Computed values

Calculations on the (100) surface of Ag5Cu3 (I4mm) (3.9 Å film) with WC (remark: doubtful: it includes the strain energy of another functional's geometry) yield a surface formation energy of 1.44 J m⁻². With rVV10, we obtain for Ge substituting for Te in Sb2Se2Te (R3m) (1 in 7) a substitution energy E$_{sub}$ of 1.31 eV. Calculations on an orthorhombic Nb$_{5}$Bi(100) slab (Cmmm) (9.2 Å thick layer) with DFT-HSE06 (remark: doubtful: it includes the strain energy of another functional's geometry) yield a surface formation energy of 1.93 J m⁻². With DD-RSH-CAM, we obtain for P substituting for N in β-TaNO (P21/c) (4.17% P) a calculated widest DOS gap near the Fermi level E$_{F}$ of 2.487 eV and a calculated HOMO-LUMO gap of 2.487 eV. Experimentally, undoped TaNO (P21/c) has a band gap of 2.5 eV. With r2SCAN+rVV10, we obtain for a neutral Fe-site vacancy (site 2 of 2) in orthorhombic MnFe$_{6}$Ga$_{6}$ (Immm) (26-atom supercell, referenced to the pure elements) (remark: doubtful: it includes the strain energy of another functional's geometry) an energy of formation of 1.86 eV. With BEEF-vdW, we obtain for tetragonal TaNi$_{2}$Al$_{3}$ (P4/mmm) a DOS near E$_{F}$ (about ±0.4 eV) of 0.418 states/eV per atom. With DFT-r2SCAN, we obtain for a thin (10-11)-oriented layer of ZrGe$_{2}$O$_{6}$ (~12 Å thick, indexed on the ordered crystal's axes, outermost O replaced by S) a calculated minimum direct energy gap of 2.985 eV. With DFT-HSE06, we obtain for NbAsO5 (P4/n) a calculated E$_{g}$ of 5.16 eV.